Calculated properties

gallium zinc oxide (amorphous, 2 Ga per 1 Zn), O atom (neighbours Ga at 1.84 Å (which has 4 O), Ga at 1.86 Å (4 O), Zn at 1.91 Å (4 O)), quenched, defect-free, sample ID 1 by HSE06 ΔSCF on r2SCAN geometries (remark: not checked against measurements; a learned potential made the glass) → O 1s core-level shift (CLS) from the mean O binding energy in the pristine film 0.31 eV
gallium zinc oxide (amorphous, 5 Ga per 1 Zn), O atom (neighbours Ga at 1.87 Å (which has 4 O), Ga at 1.91 Å (4 O), Ga at 1.93 Å (4 O); 1.81 Å from the defect) at an O vacancy (charge +2; the missing O was bonded to 2 Ga and 2 Zn; nearest metals Ga at 2.2 Å, Ga at 2.4 Å, Zn at 2.5 Å, Zn at 2.7 Å and Ga at 3.0 Å) by r2SCAN ΔSCF (remark: not checked against measurements; a learned potential made the glass; includes a lasting rearrangement of the glass; without the cell's charged background, about 0.2 eV higher per unit of positive charge) → O 1s core-level shift (CLS) from the mean O binding energy in the pristine film 1.64 eV